Compound & Space group & Case & Theory & Remark & Result \\
\hline
Cu2ZnSiS4 & Pmn21 & - & r²SCANh, of the electrons alone, at long wavelengths & - & birefringence δ 0.077; n 2.478 \\
Pd3 Ru3 Ta2 & Pmmm & - & DFT-r2SCAN & - & average volume per atom 15 Å3/atom \\
Ba4 C2 Cu1 Li1 O10 & I-42m & - & DFT-HSE06 & - & average volume per atom 14 Å3/atom \\
C1 Sn1 Ti1 V1 & P63mc & - & DFT-PBEsol & - & logarithmically averaged phonon energy ħω_log 28.2 meV; London penetration depth λ_L in the clean limit 55 nm; superconducting coherence length in the clean limit 503 nm; spread of SC gap Δ(k) over the FS 76 %; twice the first moment of the Eliashberg function α²F(ω) 612 meV² \\
La3 Nb8 O24 & C2/m & - & DFT-r2SCAN & - & net magnetic moment μ 0.0 Bohr magnetons per atom \\
Si4 Ta3 & I4/mmm & - & DFT-r2SCAN & - & average volume per atom 15 Å3/atom \\
Zr2N & P42/mnm & - & DFT-r2SCAN & - & r2SCAN electron-phonon resistivity at 300 K in the lowest-resistivity direction, including any SOC correction 15.54 μΩ·cm \\
Al1 Fe3 Si2 & P6/mmm & (21-30) facet & DFT-r2SCAN & - & surface energy σ 2.0 J m⁻² \\
palladium(II) selenide (PdSe) & P42/m & - & DFT-r2SCAN & - & shear elastic modulus 25 GPa; Young modulus 69 GPa \\
thorium(IV) nitride (Th3N4) & R-3m & - & DFT-r2SCAN & - & largest principal value of the r2SCAN BTE lattice thermal conductivity tensor at 300 K 5.95 W m⁻¹ K⁻¹ \\
Cu2 Ge1 Mg1 Te4 & I-4 & - & r²SCAN+rVV10 & without spin-orbit coupling & calculated band-gap energy 0.2 eV \\
Ga1 O1 Y3 & Pnma & - & DFT-r2SCAN & - & net magnetic moment μ 0.3 Bohr magnetons per atom \\
Ga1 La3 O6 & Cmc21 & - & DD-RSH-CAM with spin-orbit coupling & - & calculated band-gap energy 6.8 eV \\
Pd2AgBi & Fm-3m & - & DFT-r2SCAN & - & current spin polarization P (majority minus minority) 0.00 %; lowest plasma frequency ω_p along any direction 5.92 eV; maximum plasma frequency over all directions 5.92 eV; product of bulk resistivity and electron mean free path 11.9 10⁻¹⁶ Ω m²; ρλ along the best axis 11.9 10⁻¹⁶ Ω m²; worst-axis ρλ product 11.9 10⁻¹⁶ Ω m² \\
ordered Ga0.125Al0.875P & F-43m & - & r²SCAN+rVV10 & - & largest principal value of the r2SCAN BTE lattice thermal conductivity tensor at 300 K 56.56 W m⁻¹ K⁻¹; increase in lattice thermal conductivity on isotopic purification at 300 K (dispersion-corrected r2SCAN) 1.73 % \\
AgCuAl2Se4 & I-42m & - & r²SCAN with the gap of HSE06, with independent particles & - & largest principal refractive index at 1310 nm 2.57 \\